Compound, Symmetry, System, Method, Remark, Result
BaCaHf2O6, Imm2, "neutral O vacancy (site 2 of 3), 30-site supercell", hybrid DFT (HSE06), -, mean outward shift of the defect site's first shell of neighbours -0.001 Å; largest shift of a host atom 0.041 Å
MnFe3Ni4, P2/m, "neutral Mn vacancy, 32-site supercell", DFT-PBEsol, -, mean outward shift of the defect site's first shell of neighbours -0.033 Å; largest shift of a host atom 0.199 Å
Ti4Pt3NiGe4, R3m, "neutral Ti vacancy (site 3 of 4), 36-site supercell", DFT (r2SCAN), -, mean outward shift of the defect site's first shell of neighbours -0.035 Å; largest shift of a host atom 0.071 Å
Ge7C, P-43m, "neutral Ge vacancy (next to 4 Ge), 32-site supercell", DFT (r2SCAN), -, mean outward shift of the defect site's first shell of neighbours -0.348 Å; largest shift of a host atom 0.400 Å
Ni3Cu, I4/mmm, "neutral Ni vacancy (site 2 of 3), 32-site supercell", DFT (r2SCAN), -, mean outward shift of the defect site's first shell of neighbours -0.021 Å; largest shift of a host atom 0.056 Å
Ga3BAs4, P1, "neutral As on the Ga site (site 2 of 3), 32-site supercell", DFT (r2SCAN), -, mean outward shift of the defect site's first shell of neighbours 0.128 Å; largest shift of a host atom 0.310 Å
Ta2NbMoCo8, P3m1, "neutral Co vacancy (site 1 of 4), 36-site supercell", DFT-PBEsol, -, mean outward shift of the defect site's first shell of neighbours -0.101 Å; largest shift of a host atom 0.147 Å
AuCu2, P63/mmc, "neutral Cu vacancy (6-fold site), 36-site supercell", DFT (r2SCAN), doubtful: the result may have an error that comes from the set-up or the analysis, mean outward shift of the defect site's first shell of neighbours -0.127 Å
Sc2HfGa5, I4mm, "neutral Sc vacancy, 64-atom cell", DFT (r2SCAN), -, mean outward shift of the defect site's first shell of neighbours -0.084 Å; largest shift of a host atom 0.242 Å
SrCuMnTe3, P21/m, "neutral Mn on the Cu site, 24-site supercell", DFT-PBEsol, -, mean outward shift of the defect site's first shell of neighbours 0.024 Å; largest shift of a host atom 0.089 Å
MnFe4Pt3Ni4, Pmmm, "neutral Ni vacancy (next to 6 Fe, 2 Ni and 4 Pt), 48-site supercell", DFT (r2SCAN), -, mean outward shift of the defect site's first shell of neighbours -0.012 Å; largest shift of a host atom 0.110 Å
MnCr2GeSe6, R3, "neutral Se vacancy (site 2 of 2), 30-site supercell", DFT (r2SCAN), -, mean outward shift of the defect site's first shell of neighbours 0.141 Å; largest shift of a host atom 0.192 Å
CaCuBi, P31m, "neutral Bi-on-Ca antisite, 27-atom cell", DFT (r2SCAN), doubtful: the result may have an error that comes from the set-up or the analysis, mean outward shift of the defect site's first shell of neighbours 0.005 Å
Fe2Co5Si, Pbam, "neutral Co-on-Si antisite, 32-atom cell", DFT (r2SCAN), -, mean outward shift of the defect site's first shell of neighbours 0.004 Å; largest shift of a host atom 0.019 Å
Sn3Si4C3, Cm, "neutral Si vacancy (next to 3 Si), 30-site supercell", DFT (r2SCAN), -, mean outward shift of the defect site's first shell of neighbours -0.472 Å; largest shift of a host atom 0.689 Å
Cu6SnO8, Fm-3m, "neutral O vacancy, 30-atom cell", DFT (r2SCAN), -, mean outward shift of the defect site's first shell of neighbours -0.145 Å; largest shift of a host atom 0.296 Å
LiScTi2O6, R3, "neutral Li-on-Sc antisite, 40-atom cell", DFT (r2SCAN), -, mean outward shift of the defect site's first shell of neighbours 0.035 Å; largest shift of a host atom 0.103 Å
Ag3Zn3Al, P63/m, "neutral Zn on the Al site, 28-site supercell", DFT (r2SCAN), -, mean outward shift of the defect site's first shell of neighbours 0.001 Å; largest shift of a host atom 0.022 Å
Ga4AlSb5, Cm, "neutral Ga vacancy (site 3 of 4), 30-site supercell", DFT-PBEsol, -, mean outward shift of the defect site's first shell of neighbours -0.341 Å; largest shift of a host atom 0.406 Å
In3Ga3PSb5, Pmm2, "neutral In vacancy (next to 4 Sb), 24-site supercell", DFT (r2SCAN), -, mean outward shift of the defect site's first shell of neighbours -0.387 Å; largest shift of a host atom 0.407 Å
ZrWTi3C5, R3m, "neutral W on the Zr site, 40-site supercell", DFT (r2SCAN), -, mean outward shift of the defect site's first shell of neighbours -0.082 Å; largest shift of a host atom 0.083 Å
InGa5P6, Pmm2, "neutral P vacancy (site 1 of 4), 24-atom cell", DFT (r2SCAN), -, mean outward shift of the defect site's first shell of neighbours -0.139 Å; largest shift of a host atom 0.332 Å
SnZrO3, R-3, "neutral O vacancy, 40-site supercell", r²SCAN+rVV10, -, mean outward shift of the defect site's first shell of neighbours -0.039 Å; largest shift of a host atom 0.293 Å
LaPdIn, P31m, "neutral Pd on the La site, 27-site supercell", DFT (r2SCAN), -, mean outward shift of the defect site's first shell of neighbours -0.093 Å; largest shift of a host atom 0.526 Å